| Compound | Space group | System | Method | Remark | Result |
|---|---|---|---|---|---|
| GaInO3 | Cm, #8 | -3.6% uniaxial strain along [010] | PBE | doubtful: the result may have an error that comes from the set-up or the analysis | d_max from O to its first coordination shell 2.189 Å |
| TiZrMg4O8 | C2/m, #12 | +4.5% uniaxial strain along [001] | PBEsol | - | d_max from O to its first coordination shell 2.132 Å; avg. transverse strain ε_T -1.304 % |
| Ti2NbMoO8 | C2/m, #12 | -1% biaxial strain in the (010) plane | PBEsol | - | d_max from O to its first coordination shell 2.031 Å; out-of-plane strain ε_⊥ for the (010) orientation 1.042 % |
| Mg2PtO4 | Imma | - | LDA | - | d_max from O to its first coordination shell 2.094 Å |